{"compound": "CoPt2", "space_group": "Cmcm", "method": "r²SCAN", "magnetization M [μB per atom]": 0.93}
{"compound": "cubic CuRh2O4", "method": "r²SCAN", "Curie temperature TC [K]": 203, "T_ord (mean field) [K]": 230, "θCW [K]": 230, "bandwidth of spin-wave excitations [meV]": 160, "measured": "CuRh2O4 (tetragonally distorted spinel, I41/amd): Curie-Weiss temperature = -70 K"}
{"compound": "BaCo10As6", "space_group": "Pnma", "method": "r²SCAN", "free-carrier plasma frequency [eV]": 1.18, "root-mean-square Fermi velocity [×10⁵ m/s]": 1.32, "ρ·λ [×10⁻¹⁶ Ω m²]": 51.7, "ωp,min [eV]": 0.75, "largest principal plasma frequency [eV]": 1.51, "product of resistivity and electron mean free path along the most favourable axis [×10⁻¹⁶ Ω m²]": 34.1}
{"compound": "Sc3Mg2", "space_group": "P4/mmm", "method": "r²SCAN", "maximum spin moment within an atomic sphere [μB]": 0.43}